Calculated properties

We ran PBEsol on HSE06 geometries on Mg on Hf's site next to interstitial H in HfO2 [Pca21] (charge 0, spin 1/2, about C1 symmetry, nucleus: Hf with 7 O at 2.02 to 2.27 Å, 2.27 Å from the atom with the most spin) (remark: this charge is never the stable one; the electron may be partly the host's own; the isotropic part lacks core polarization) and found that its ¹⁷⁷Hf Fermi contact hyperfine interaction is -12.3 MHz and its ¹⁷⁷Hf anisotropic hyperfine parameter b (A∥ = a + 2b) is -0.31 MHz. When the complex formed by W replacing Hf and La replacing Zr in ordered Hf0.5Zr0.5O2 [Pc] (polar orthorhombic phase, Hf and Zr in alternate (001) planes, charge -1, spin 1, about C1 symmetry, nucleus: Hf with 7 O at 2.05 to 2.24 Å, 3.5 Å from the atom with the most spin) is calculated with r²SCAN on HSE06 geometries (remark: hardly checked against measurements for such a metal; the isotropic part lacks core polarization), the ¹⁷⁷Hf Fermi contact hyperfine interaction is 5.41 MHz and the ¹⁷⁷Hf anisotropic hyperfine parameter b (A∥ = a + 2b) is 0.30 MHz.